Simulation summary

Within DFT (PBEsol), LuNi5 (space group #191) (+2.4% equibiaxial strain in (11-20), other strain components zero) is found to have a magnetic moment per atom of 0.24 μ_B/atom.

Experiment gives Mg2Si (Fm-3m) a band gap of 0.77 eV (antifluorite, 0 K, indirect). magnesium silicide (space group #225) was studied in DFT (PBE), where its calculated band gap Eg equals 0.28 eV.

CoFeNiV (space group #47) was studied in WC (remark: doubtful), where its calculated band gap Eg equals 0.00 eV.

WCr3O12 (space group Pm) was studied in WC, where its calculated band gap Eg equals 1.15 eV.

Within PBE+U, CoCs3O3 (space group #14) is found to have an average volume per atom of 25.7 Å3/atom.

Within r2SCAN+D3(BJ), gray selenium ((0001) plane strained biaxially by -0.5%) is found to have an energy relative to the unstrained structure of 0.145 meV per atom and a mean in-plane stress σ∥ (positive = tensile) of -0.099 GPa.

Within DFT (PBEsol), CoRhRuTa (space group #47) is found to have a polycrystalline shear wave velocity of 3.296 km/s and a θD from elastic constants of 460.0 K.

Al2CdMgSc4 (space group #166) ((10-10) plane strained biaxially by -1%) was studied in PET-OMat-S (machine-learned potential), where its energy relative to the unstrained structure equals 1.780 meV per atom and its mean in-plane stress σ∥ (positive = tensile) equals -1.386 GPa.

delta-titanium dihydride (space group #225) (uniaxial [111] strain of -1.2%) was studied in r2SCAN meta-GGA, where its softest optical mode frequency at q = 0 (negative if unstable) equals 1079 cm-1.

tetragonal CsAuBr3 perovskite (space group I4/mmm) was studied in r2SCAN meta-GGA, where its average volume per atom equals 35.0 Å3/atom.

Within DFT (PBEsol), Fe5Co2Ni3 (space group P2/m) (+1% uniaxial strain along [010]) is found to have a density of electronic states g(E) within roughly 0.2 eV on either side of the Fermi level of 0.961 states/eV per atom, a spin polarisation near the Fermi level of -45.48 %, a largest on-site spin moment of 2.544 Bohr magnetons, an energy relative to the unstrained structure of 0.380 meV per atom and a stress along the uniaxial loading direction (positive for tension) of 1.631 GPa.

Within MACE-MPA-0 (machine-learned potential), NiSb (space group P63/mmc) (started as wurtzite) is found to have a ΔE relative to P63/mmc of 315.9 meV per atom.